SrIrZn2 intermetallic (space group No. 8) | HSE | volume 22.5 Å³ per atom
YScN2 (yttrium scandium nitride) (space group No. 12) | GGA-PBEsol | volume 12.8 Å³ per atom
WRu2Cu intermetallic (space group No. 123) | LDA | volume 13.3 Å³ per atom
CdZnSe2 (cadmium zinc selenide) (space group No. 26) | GGA-PBEsol | volume 25.1 Å³ per atom